Simulation summary

Crystal  Symmetry  Case  Theory  Lattice constant a [Å]  Mean distance from the doped site to its 12 nearest neighbours [Å]  Change in volume per atom [%]
L12 Pt3Ag  Pm-3m  Ga substituting for Pt, 8.33% Ga  DFT-r2SCAN  3.965  2.786  -0.286